Q: What does HSE06 give for the (100) surface of VPd2NiGe2 (P21/m) (18.6 Å film)?
A: The work function is 4.7 eV.

Q: What does r2SCAN give for a (110)-oriented tetragonal ordered Ta0.375Nb0.625 surface (P4/mmm) (6.9 Å slab)?
A: The work function is 4.7 eV.

Task: estimate the r2SCAN+rVV10 result for a (110)-oriented tetragonal NiRh8 surface (I4/mmm) (5.6 Å slab).
Answer: work function 5.1 eV

Task: estimate the HSE06 result for a (110)-oriented tetragonal AlAu2Pd2 surface (I4/mmm) (8.2 Å slab).
Answer: work function 4.8 eV

Task: estimate the rSCAN result for a 2D sheet of ordered NbPtSe0.5S1.5Te2 (remark: doubtful).
Answer: work function 4.6 eV

Q: What does r2SCAN give for the (010) surface of RhCoCuAl3 (Amm2) (8.3 Å film)?
A: The work function is 4.8 eV.

Q: What does MVS give for a (001)-oriented tetragonal IrHf2 surface (I4/mmm) (10.4 Å slab)?
A: The work function is 4.3 eV.

Q: What does SG4 give for a (110)-oriented monoclinic Cu7Rh3 surface (C2/m) (14.1 Å slab)?
A: The work function is 4.6 eV.

Q: What does WC give for the (110) surface of Heusler ScCu2Ga (Fm-3m) (4.3 Å film)?
A: The work function is 3.3 eV.

Task: estimate the PBEsol result for the (100) surface of NiNbGe2 (P4/nmm) (11.0 Å film).
Answer: work function 4.6 eV

Task: estimate the HSE06 result for the (10-11) surface of Pd2CuIn4 (R-3m) (3.6 Å film).
Answer: work function 3.9 eV

Q: What does r2SCAN give for a (001)-oriented monoclinic CuAg4 surface (C2/c) (6.9 Å slab)?
A: The work function is 4.5 eV.

Q: What does HSEsol give for a slab cut parallel to the (100) plane of Pd2BaSb2 (about 7 Å thick, with nickel in place of the outermost palladium) (remark: doubtful)?
A: The work function is 3.7 eV.

Task: estimate the mBEEF result for a (001)-oriented monoclinic RuLiO3 surface (P2_1/m) (14.2 Å slab).
Answer: work function 6.3 eV

Q: What does MS1 give for a (11-20)-oriented rocksaline MoMgN2 surface (5.8 Å slab)?
A: The work function is 3.2 eV.

Q: What does HSE06 give for a slab cut parallel to the (100) plane of Ni3Sr2 (about 8 Å thick, with barium in place of the outermost strontium) (remark: doubtful: the cells may be in different spin or electronic states, so their differences needn't come from the stated change)?
A: The work function is 2.2 eV.

Q: What does r2SCAN+D4 give for a (001)-oriented tetragonal Ag2La4O surface (I4/mmm) (15.1 Å slab)?
A: The work function is 2.3 eV.

Q: What does LDA give for a (110)-oriented cubic SnCoRuMn surface (F-43m) (8.6 Å slab)?
A: The work function is 4.8 eV.

Task: estimate the HSE06 result for a (0001)-oriented rhombohedral Ni3Nb surface (R-3m) (12.8 Å slab).
Answer: work function 4.9 eV

Q: What does r2SCAN give for a (100)-oriented monoclinic AlAg2Co3 surface (C2/m) (4.1 Å slab)?
A: The work function is 3.9 eV.

Task: estimate the r2SCAN result for a (010)-oriented triclinic VO2 surface (P-1) (15.0 Å slab).
Answer: work function 5.2 eV
As measured, VO2 (P21/c) has a work function of 4.81 eV.

Q: What does r2SCAN give for the (11-20) surface of MgCdSe2 (R-3m) (5.9 Å film)?
A: The work function is 4.7 eV.

Q: What does GAM give for a (001)-oriented orthorhombic InZn2La surface (Pmma) (23.0 Å slab)?
A: The work function is 3.3 eV.

Q: What does PBEsol give for a slab cut parallel to the (100) plane of Al2Hf3 (about 11 Å thick, with indium in place of the outermost aluminum)?
A: The work function is 3.9 eV.